Computed values

compound, system, functional, remark, initial-state O 1s binding energy relative to the average for oxygen in the defect-free film [eV], initial-state O 1s core-level binding energy shift relative to the same atom in the defect-free structure [eV]
amorphous In2O3 (a-In2O3), "O atom (bonded to 4 In; 3.07 Å from the defect) at interstitial H (charge +1; as a hydroxyl; nearest metals In at 2.6 Å, In at 2.6 Å, In at 2.6 Å, In at 3.1 Å and In at 3.5 Å)", DFT-r2SCAN, "not checked against measurements; a learned potential made the glass; without the cell's charged background, about 0.2 eV higher per unit of positive charge; with the core hole its sign may differ", 0.31, 0.06
amorphous InGaZnO_x (In/Ga/Zn molar ratio 5/1/3), "O atom (bonded to 2 In and 2 Zn; 3.45 Å from the defect) at interstitial H (charge -1; as H on metal; nearest metals Zn at 1.7 Å, In at 1.8 Å, Zn at 2.6 Å, Zn at 3.1 Å and Ga at 3.2 Å)", DFT-r2SCAN, "not checked against measurements; a learned potential made the glass; usually not the lowest form at this charge; without the cell's charged background, about 0.2 eV higher per unit of positive charge; with the core hole its sign may differ", 0.19, 0.12
amorphous In-Ga-Zn oxide (In:Ga:Zn = 4:2:3), "O atom (bonded to 1 In and 2 Ga; 2.94 Å from the defect) at an O vacancy (charge 0; the missing O was bonded to 1 In, 1 Ga and 1 Zn; nearest metals In at 1.4 Å, Zn at 1.9 Å, Zn at 2.7 Å, Ga at 3.1 Å and In at 3.4 Å)", DFT-r2SCAN, not checked against measurements; a learned potential made the glass; with the core hole its sign may differ, 0.24, 0.25
amorphous In-Ga-Zn oxide (In:Ga:Zn = 1:1:4), "O atom (bonded to 2 Ga and 2 Zn; to 2 Ga and 1 Zn without the defect; 3.58 Å from the defect) at an O vacancy (charge +2; the missing O was bonded to 1 Ga and 3 Zn; nearest metals Zn at 2.2 Å, Zn at 2.4 Å, Ga at 2.4 Å, Zn at 2.6 Å and Ga at 3.1 Å)", DFT-r2SCAN, "not checked against measurements; a learned potential made the glass; without the cell's charged background, about 0.2 eV higher per unit of positive charge; with the core hole its sign may differ", 0.23, -0.05